At the optB88-vdW//rev-vdW-DF2 level, the step in which adsorbed Ir(CH2CHCH2)3 and adsorbed O react to give adsorbed Ir(CH2CHCH2)2(CH2CHCH) and adsorbed OH on Ir(211) (remark: the same calculation in rev-vdW-DF2 missed its lab check) shows an activation energy Ea (reference: reactants adsorbed separately) of 1.89 eV.
According to rev-vdW-DF2, the reaction MoCl4* + H* → MoCl3* + HCl* on Mo(321) (remark: this method missed its lab check; probably too high; only an estimate, as no saddle converged; a reactant or product has no intact minimum) has an activation energy Ea (reference: reactants adsorbed separately) of 2.87 eV.
At the r²SCAN+rVV10//rev-vdW-DF2 level, the reaction Ru(acac)3* + H* → Ru(acac)2* + Hacac* on Ru(0001) (Hacac: acetylacetone (enol), acac: acetylacetonate) (remark: the same calculation in rev-vdW-DF2 missed its lab check; an adsorbed state has a lower form, perhaps behind a barrier; only an estimate, as no saddle converged) shows an activation energy Ea (reference: reactants adsorbed separately) of 1.02 eV.
At the RPBE//rev-vdW-DF2 level, the step in which adsorbed CH2CCCHCHCH and adsorbed O react to give adsorbed CH2CCCHCHC and adsorbed OH on Rh(211) shows an activation energy Ea (reference: reactants adsorbed separately) of 1.34 eV.